DFT results

At the PBEsol level, Hf1 K1 S2 in R-3m, #166 shows an electronic density of states near the Fermi level (within about 0.4 eV) of 0.349 states/eV per atom.
According to HSE06, Ta substituting for Mo (site 3 of 3) in B2 Mo5 P1 in I4/mcm, #140 (dopant: Ta, 10%) has an electronic density of states near the Fermi level (within about 0.4 eV) of 0.488 states/eV per atom.
According to PBEsol, a neutral missing C atom (site 6 of 6) in C6 Nb3 V2 W1 in Pm, #6 (supercell of 24 atoms) has an electronic density of states near the Fermi level (within about 0.4 eV) of 0.473 states/eV per atom.
At the r2SCAN level, Nb2 Ta1 W3 in P2/m, #10 shows an electronic density of states near the Fermi level (within about 0.4 eV) of 0.733 states/eV per atom.
At the rev-vdW-DF2 level, a neutral missing Pt atom (site 2 of 5) in Pt5 Se7 Te3 in P3m1, #156 (supercell of 45 atoms) shows an electronic density of states near the Fermi level (within about 0.4 eV) of 0.346 states/eV per atom.
According to PBEsol, Zn substituting for In (next to 3 S and 3 Se) in In4 S2 Se3 in C2/m, #12 (1 in every 12 substituted) has an electronic density of states near the Fermi level (within about 0.4 eV) of 0.217 states/eV per atom.
At the HSE06 level, MgTaOs2 in P4/mmm shows an electronic density of states near the Fermi level (within about 0.4 eV) of 0.513 states/eV per atom, a G_Hill of 109.3 GPa, a Young's modulus E in the Hill approximation of 280.6 GPa, a VRH Poisson's ratio of 0.283, a polycrystalline longitudinal sound velocity of 4.775 km/s and a S-wave velocity of the polycrystalline material of 2.627 km/s.
At the r2SCAN level, Bi substituting for Ag in Ag2InSnTe4 in I-42m (1 in 8) shows an electronic density of states near the Fermi level (within about 0.4 eV) of 0.258 states/eV per atom.
According to r2SCAN, a neutral O vacancy in LaY2InO in P4/mmm (30-atom cell) has an electronic density of states near the Fermi level (within about 0.4 eV) of 0.670 states/eV per atom.
According to optB88-vdW, C8 Nb1 Si2 Ti4 W1 in Pm, #6 has an electronic density of states near the Fermi level (within about 0.4 eV) of 0.334 states/eV per atom.
At the WC level, Hf2InN in R-3m shows an electronic density of states near the Fermi level (within about 0.4 eV) of 0.370 states/eV per atom.
At the r2SCAN level, Ni substituting for Pd in PdBiSe in P213 (1 in 8) shows an electronic density of states near the Fermi level (within about 0.4 eV) of 0.410 states/eV per atom.
According to PBEsol, Sn substituting for Ga in Ga1 Si3 Sr4 in Pmm2, #25 (1 in every 4 substituted) (remark: doubtful: the average over energy may be far from the value at the Fermi level itself, and can even change the other way) has an electronic density of states near the Fermi level (within about 0.4 eV) of 0.425 states/eV per atom.
According to PBEsol, Pb substituting for Ga in Ga2 La1 in Fd-3m, #227 (dopant: Pb, 6.25%) has an electronic density of states near the Fermi level (within about 0.4 eV) of 0.618 states/eV per atom.
At the HSE06 level, Ru substituting for Fe in B2 Fe1 Mo2 in P4/mbm, #127 (1 in every 6 substituted) shows an electronic density of states near the Fermi level (within about 0.4 eV) of 0.358 states/eV per atom, a spin polarization near the Fermi level of 17.46 %, a net spin magnetic moment per cell of 14.72 μ_B and a largest local magnetic moment (spin contribution) of 2.937 μ_B.
According to HSE06, Cl substituting for Te (site 2 of 2) in RhPd3Te6 in R3 (1 in 18) has an electronic density of states near the Fermi level (within about 0.4 eV) of 0.405 states/eV per atom.